When a neutral Nb vacancy (next to 3 Nb and 5 Ru) in Nb2Ru (P-3m1) (54-atom cell, Ru-rich) is calculated with PET-OMat-S (machine-learned potential), the E_f is 2.37 eV.
When a neutral P vacancy defect (site 6 of 7) in monoclinic Ga7AlP7As (Cm) (32-atom supercell, elemental reference states) is calculated with r2SCAN+D3(BJ)-ATM, the E_f is 3.71 eV.
When a neutral In vacancy defect in tetragonal InSn3Te4 (P4/mmm) (32-atom supercell, elemental reference states) is calculated with r2SCAN meta-GGA, the E_f is 0.40 eV.
We ran r2SCAN+rVV10+SOC on a neutral Nb vacancy (6-fold site) in a sheet of Nb2CSSe (35-atom cell, from the pure elements) and found that its E_f is 6.07 eV.
We ran r2SCAN+rVV10 on a neutral Pb vacancy defect in monoclinic Sr2TiPbO6 (P2_1/c) (40-atom supercell, elemental reference states) and found that its E_f is 7.95 eV.
When a neutral Ge vacancy (site 2 of 2) in GeSiC3 (Cm) (50-atom cell, from the pure elements) is calculated with r2SCAN+SOC (remark: doubtful: it includes the strain energy of another functional's geometry), the E_f is 0.20 eV.
We ran r2SCAN meta-GGA on a neutral native In interstitial in cubic Sc6In2O (Fm-3m) (36-atom supercell, elemental reference states) and found that its E_f is 2.69 eV.
When a neutral Mn vacancy defect in cubic V3Mn (Pm-3n) (32-atom cell, V-rich growth conditions) is calculated with DFT (PBEsol), the E_f is 2.73 eV.
When a neutral Ca vacancy (site 2 of 2) in Ca4MgTe5 (R-3m) (30-atom cell, from the pure elements) is calculated with PET-MAD-S 1.6 (machine-learned potential), the E_f is 5.01 eV.
We ran r2SCAN+SOC on a neutral Ir vacancy in Ta4Mo3Ir (Pmmm) (32-atom cell, from the pure elements) (remark: doubtful: it includes the strain energy of another functional's geometry) and found that its E_f is 3.61 eV.
We ran DFT (PBEsol) on a neutral Cu-on-Pd antisite in cubic CaLaPdCu (F-43m) (32-atom supercell, elemental reference states) and found that its E_f is 1.24 eV.
When neutral interstitial N in tetragonal WRu3Si2 (P4/mmm) (24-atom supercell, elemental reference states) is calculated with rev-vdW-DF2 (remark: doubtful: it includes the strain energy of another functional's geometry), the E_f is -0.49 eV.
When a neutral O vacancy (site 1 of 2) in YScO3 (R3) (30-atom cell, from the pure elements) is calculated with HSE06 hybrid DFT, the E_f is 6.75 eV.
We ran DFT (PBEsol) on a neutral Al vacancy defect in monoclinic InGaAlP3 (Cc) (36-atom supercell, elemental reference states) (remark: doubtful) and found that its E_f is 4.69 eV.
When a neutral I vacancy in Cs2ZrBr5I (I4mm) (36-atom cell, from the pure elements) is calculated with PET-OMat-S (machine-learned potential), the E_f is 1.77 eV.
When a neutral native Au interstitial in tetragonal YAu2Si2 (I4/mmm) (25-atom supercell, elemental reference states) is calculated with HSE06 hybrid DFT (remark: doubtful: it includes the strain energy of another functional's geometry), the E_f is 2.52 eV.
When a neutral Ga vacancy defect (12-fold site) in trigonal Sc3IrGa5 (P31m) (27-atom supercell, elemental reference states) is calculated with DFT (PBEsol), the E_f is 2.60 eV.
When a neutral native Mn interstitial in orthorhombic MgMnSn4 (Fmmm) (24-atom supercell, elemental reference states) is calculated with HSE06 hybrid DFT (remark: doubtful: it includes the strain energy of another functional's geometry), the E_f is 0.79 eV.
We ran PET-OMat-S (machine-learned potential) on a neutral Mo vacancy defect (next to 6 Al and 6 Pt) in monoclinic NbMo2Pt4Al4 (Cm) (33-atom supercell, elemental reference states) and found that its E_f is 0.59 eV.
When a neutral Pd-on-Pt antisite in PtPd3Cu3 (R-3) (28-atom cell, from the pure elements) is calculated with r2SCAN+SOC (remark: doubtful: it includes the strain energy of another functional's geometry), the E_f is 0.08 eV.
We ran r2SCAN meta-GGA on a neutral Pt vacancy defect (site 4 of 5) in tetragonal RuPt12Pd3 (P4/mmm) (32-atom supercell, elemental reference states) and found that its E_f is 1.02 eV.
We ran PET-MAD-S 1.6 (machine-learned potential) on a neutral Se vacancy defect (6-fold site) in cubic Ca6YSe8 (Fm-3m) (30-atom supercell, elemental reference states) and found that its E_f is 2.40 eV.
When a neutral Ga-on-Zn antisite in Sc3ZnGa2 (P4/mmm) (24-atom cell, from the pure elements) is calculated with HSE06 hybrid DFT (remark: doubtful: it includes the strain energy of another functional's geometry), the E_f is -0.48 eV.
We ran DFT (PBEsol) on a neutral Al vacancy defect (site 1 of 2) in rhombohedral Ga3Al4P7 (R3) (28-atom supercell, elemental reference states) (remark: doubtful) and found that its E_f is 5.05 eV.
We ran DFT (PBEsol) on a neutral Nb vacancy defect in tetragonal NbPd6Zn (P4/mmm) (32-atom supercell, elemental reference states) and found that its E_f is 3.92 eV.
When a neutral Au vacancy defect (next to 5 Au and 5 Mn) in tetragonal Mn2Au3Al (P4mm) (24-atom supercell, elemental reference states) is calculated with PET-OMat-S (machine-learned potential), the E_f is 1.20 eV.
We ran DFT (PBEsol) on a neutral V vacancy (14-fold site) in V4Cr (R-3m) (35-atom cell, V-rich) and found that its E_f is 3.40 eV.
When a neutral Ir-on-Ag antisite in Ba2IrAgC (P4/mmm) (30-atom cell, from the pure elements) is calculated with r2SCAN meta-GGA, the E_f is 1.11 eV.
When a neutral Co vacancy defect in hexagonal Nb2IrCo3 (P6_3/mmc) (36-atom supercell, elemental reference states) is calculated with r2SCAN meta-GGA (remark: doubtful: the cells may be in different spin or electronic states, so their differences needn't come from the stated change), the E_f is 0.30 eV.
We ran HSE06 hybrid DFT on a neutral Sb-on-P antisite in In5GaP4Sb2 (C222) (24-atom cell, from the pure elements) (remark: doubtful: it includes the strain energy of another functional's geometry) and found that its E_f is 0.40 eV.
When a neutral In vacancy defect (site 2 of 3) in rhombohedral In3Ga5P6As2 (R3m) (48-atom supercell, elemental reference states) is calculated with DFT (PBEsol) (remark: doubtful), the E_f is 3.40 eV.
When a neutral vanadium vacancy defect in monoclinic VSnS4 (P2_1/c) (24-atom supercell, elemental reference states) is calculated with DFT (PBEsol), the E_f is 2.93 eV.